Calculated properties

* aqueous conversion of [In(C5H5N)(H2O)5]³⁺ (octahedral, singlet, ligand bound by 1 ring N) to [In(C5H5N)(H2O)6]³⁺ (pentagonal bipyramidal, singlet, ligand bound by 1 ring N), balanced by liquid water; ligand, in any protonation state: pyridine: LC-ωPBE-D3(BJ)/SMD//B3LYP-D4 with no outer waters (remark: not checked against measurements) standard Gibbs energy change at 25 °C 25.9 kJ/mol
* aqueous conversion of [Hf(C2H3O2)2(OH)2(H2O)2] (pentagonal bipyramidal, singlet, ligand bound by 3 carboxyl O) to [Hf(C2H3O2)2(OH)2(H2O)2] (octahedral, singlet, ligand bound by 2 carboxyl O), ligand, in any protonation state: acetate: ωB97M-V/SMD//B3LYP-D4 with 12 explicit outer waters and a learned potential's vibrations (remark: not checked against measurements; unsure by about 10 kJ/mol) standard Gibbs energy change at 25 °C 10.0 kJ/mol
* aqueous conversion of [Co(C6H4O2)(H2O)4] (octahedral, quartet, ligand bound by 2 phenolic O) to [Co(C6H4O2)(H2O)3] (trigonal bipyramidal, quartet, ligand bound by 2 phenolic O), balanced by liquid water; ligand, in any protonation state: catecholate: ωB97M-V/SMD//B3LYP-D4 with no outer waters (remark: not checked against measurements) standard Gibbs energy change at 25 °C -0.8 kJ/mol
* aqueous conversion of [BaF(OH)(H2O)7] (distorted tricapped trigonal prismatic, singlet) to [BaF(OH)(H2O)5] (capped trigonal prismatic, singlet), balancing H2O in the liquid state: ωB97M-V/SMD//B3LYP-D4 with no outer waters (remark: not checked against measurements) standard Gibbs energy change at 25 °C -6.6 kJ/mol